Computed values

1. InZn2MgSr (Imm2): r²SCAN hyperbolic bandwidth 0.00 eV, mean imaginary dielectric constant ε₂ due to interband transitions at wavelengths of 800 to 2500 nm 22
2. GaCdBO4 (I-4): r2SCAN shifted to the HSE06 gap ordinary refractive index at 589 nm 1.80, refractive index n in the crystallographic c direction at λ = 589 nm 1.78
3. C14H24F4N4Ti (P-1): r2SCAN+rVV10 ΔE_f -0.48 eV per atom
4. La8GeP3Te4 (R-3m): r2SCAN+rVV10 total DOS at the Fermi energy calculated with SOC 0.42 per eV per atom
5. Ga2PdNiCa (I-4m2): r²SCAN mean atomic volume 17.6 Å^3/atom
6. Al2Au2CaSr (P-3m1): r²SCAN ratio of absorption cross-section to particle volume for a small sphere suspended in water at wavelengths of 400 to 700 nm 38 μm²/μm³, ratio of absorption cross-section to particle volume for a small sphere suspended in water at wavelengths of 700 to 1350 nm 4.9 μm²/μm³
7. N2H6B2F8 (P-1): r2SCAN+rVV10 effective electron mass along a direction 17° from [010] 1.4 mₑ, electron effective mass along a direction 9° from [100] 1.6 mₑ, m_e* at 18° from the ab-plane normal 2.2 mₑ
8. Bi5Sb3 (Cm): HSE06 calculated E_gap with SO coupling 0.00 eV
9. RuCoLaSrO6 (Pc): r2SCAN+U average Sr Bader charge 1.63 e, average La Bader charge 2.17 e, average Co Bader charge 1.44 e, average Ru Bader charge 2.07 e, average O Bader charge -1.22 e
10. Y6PtAs2Te3 (C2/m): r2SCAN+rVV10 mean imaginary dielectric constant ε₂ due to interband transitions at wavelengths of 800 to 2500 nm 15
11. IrLaGe (P6_3/mmc): r²SCAN average La Bader charge 1.60 e, average Ir Bader charge -1.41 e, average Ge Bader charge -0.20 e
12. Rh2Sc3La2 (C2/m): r²SCAN site-resolved magnetic moment (La) 0.04 Bohr magnetons
13. CuBi2AgO2Se2 (P-4m2): r²SCAN m_h (∥ ab) 0.58 mₑ, effective mass of holes in the c direction 1.4 mₑ
14. SrNi5P3 (Cmcm): r²SCAN elastic tensor component C11 259 GPa, elastic tensor component C12 77.9 GPa, elastic tensor component C13 116 GPa, elastic tensor component C22 298 GPa, elastic tensor component C23 98.0 GPa, elastic tensor component C33 256 GPa
15. BiLa5Se4 (Immm): r2SCAN+rVV10 ΔE_f -2.05 eV per atom
16. Rb4AgCd3F12 (Im-3m): r²SCAN valence-band separation E_v1 − E_v2 within the VBM spin channel 0.28 eV